{"formula": "amorphous InGaZnO4", "case": "O atom (bonded to 3 In and 1 Ga; 3.44 Å from the defect) at interstitial H (charge -1; as a hydroxyl; nearest metals Ga at 2.5 Å, In at 2.6 Å, Zn at 2.8 Å, Zn at 2.9 Å and In at 3.1 Å)", "xc": "r2SCAN", "remark": "such values missed their lab check; a learned potential made the glass; it may ionize in a larger cell; metals trap two of the electrons, and in HSE06 such forms are almost never as stable as charge +1", "NQCC C_Q for ¹⁷O [MHz]": 2.81, "η (EFG)": 0.80}